crystal; symmetry; method; lattice vibrational free energy at 50 K [meV/atom]; lattice vibrational free energy at 100 K [meV/atom]; lattice vibrational free energy at 200 K [meV/atom]; lattice vibrational free energy at 298 K [meV/atom]; lattice vibrational free energy at 600 K [meV/atom]; lattice vibrational free energy at 1000 K [meV/atom]
CrCuO2; R-3m; r2SCAN+U; 70; 68; 59; 44; -40; -206